Calculated properties

Within SCAN, ZrS$_2$ [Pca2$_1$] (remark: doubtful: it includes the strain energy of another functional's geometry) is found to have a relative energy vs. the Fm-3m polymorph of -197.7 meV atom⁻¹.
Ba$_2$BiTaO$_6$ [R-3] was studied in SevenNet-0+D3(BJ) (machine-learned potential), where its relative energy vs. the Fm-3m polymorph equals -15.02 meV atom⁻¹.
anti-PbCl2-type Rb$_2$S was studied in PET-OMAD-S (machine-learned potential), where its relative energy vs. the Fm-3m polymorph equals 18.79 meV atom⁻¹.
tetragonal K$_2$SnCl$_6$ [P4/mnc] was studied in PET-OMat-S (machine-learned potential), where its relative energy vs. the Fm-3m polymorph equals -6.44 meV atom⁻¹.